## 4H-SiC [P63mc], Mg on Si's site next to O on C's site, 4H polytype, charge +1, spin 1/2, on the hexagonal site of C and the quasi-cubic site of Si, about C1 symmetry, nucleus: Si with 4 C at 1.86 to 1.90 Å, 1.86 Å from the atom with the most spin
HSE06 hybrid DFT results
remark: the isotropic part lacks core polarization
principal ²⁹Si hyperfine value (smallest in size): 24.8 MHz
principal ²⁹Si hyperfine value (middle in size): 27.2 MHz
principal ²⁹Si hyperfine value (largest in size): 27.8 MHz